Formula	Space group	Method	Heat of formation [eV per atom]
trigonal BiLa₃S₂	P3̄m1	r2SCAN+rVV10	-2.02